Computed values

1. In2NP (R3m, no. 160), neutral In vacancy (next to 1 N), vs. pure elements, 28 atoms/cell: PET-OMat-S (machine-learned potential) formation energy E_f 1.9 eV